Compound  Symmetry  Functional  Net moment [μB per atom]
hexagonal BaAl(BO₃)F₂  P6₃/m, no. 176  r2SCAN meta-GGA  0.00
hexagonal LuNi₅  P6/mmm, no. 191  r2SCAN meta-GGA  0.33